Calculations on interstitial carbon near the interfaces of SiO2 with the two polar faces of 4H-SiC (model 3) (3.6 Å into the 4H-SiC from interface 2, the C face, (000-1), of 4H-SiC against SiO2, bonded to 1 C + 3 Si at charge +2, bonded to 1 C + 3 Si at charge -2) with DFT-HSE06 (remark: one site in one model; includes a wider rearrangement of the stack; its depth differs with its charge; this method missed its lab check; includes rebonding) yield a vertical 0-to--1 level measured from the valence band maximum of 4H-SiC of 2.96 eV, an energy gained by relaxing the defect in charge state -1 from the geometry of charge state 0 of 1.32 eV, a vertical -1-to-0 level measured from the valence band maximum of 4H-SiC of 0.30 eV, an energy gained by relaxing the defect in charge state 0 from the geometry of charge state -1 of 1.34 eV and a 1D configuration coordinate offset ΔQ, charge states 0/-1 of 17.5 amu^½ Å.